monoclinic double perovskite La2MnFeO6 | r²SCAN+U | heat of formation: -2.91 eV atom⁻¹
Hf6CoBe2 (space group Immm) | r2SCAN | heat of formation: 0.15 eV atom⁻¹
VMoB2 (space group Amm2) | r2SCAN | heat of formation: -0.74 eV atom⁻¹
IrB (space group P-6m2) | PBE | heat of formation: -0.19 eV atom⁻¹
CuCr3VS6 (space group R3) | r2SCAN | heat of formation: -0.98 eV atom⁻¹
BaSn4 (space group I-4m2) | r2SCAN | heat of formation: -0.15 eV atom⁻¹
YNi2Ge2 (space group I4/mmm), no spin | PBE | heat of formation: -0.70 eV atom⁻¹
KBiS2 (space group Fd-3m) | PBE | heat of formation: -0.79 eV atom⁻¹
mitscherlichite (K2CuCl4·2H2O) | r²SCAN+rVV10 | heat of formation: -1.40 eV atom⁻¹ [observed: formation enthalpy -1697 kJ/mol for K2CuCl4(H2O)2, or -1.353 eV/atom (single crystal, 298.15 K)]
RbSbSiS4 (space group P21) | PBE | heat of formation: -0.76 eV atom⁻¹
Sr2MnTaO6 (space group I4/m) | r2SCAN | heat of formation: -3.04 eV atom⁻¹
LaRu4B4 (space group P42/nmc) | r2SCAN | heat of formation: -0.44 eV atom⁻¹
BaAu4Ga4 (space group I422) | r2SCAN | heat of formation: -0.36 eV atom⁻¹
Cs2AgBiF6 (space group Fm-3m) | HSE06 | heat of formation: -2.36 eV atom⁻¹
Sn16ICl8F55 (space group Pm) | r²SCAN+rVV10 | heat of formation: -2.44 eV atom⁻¹
MnB2O4 (space group Ama2) | r²SCAN+U | heat of formation: -2.46 eV atom⁻¹
Cs4Sb2Br3Cl9 (space group Amm2) | HSEsol | heat of formation: -1.43 eV atom⁻¹
Ba3MnFe2O9 (space group P63mc) | HSE06 | heat of formation: -2.12 eV atom⁻¹
ReNiAs2 (space group P21/m), non-spin-polarized | r2SCAN | heat of formation: -0.11 eV atom⁻¹
CsTl4I5 (space group Cmmm) | r²SCAN+rVV10 | heat of formation: -0.91 eV atom⁻¹
Na5WO4N (space group Cmc21) | r²SCAN+rVV10 | heat of formation: -1.74 eV atom⁻¹
Rh2MnSi (space group Fm-3m) | PBE | heat of formation: -0.56 eV atom⁻¹
Gd2RhAl3 (space group P63/mmc) | PBE | heat of formation: -0.71 eV atom⁻¹
Na2SnSiS4 (space group I-42m) | r2SCAN | heat of formation: -0.93 eV atom⁻¹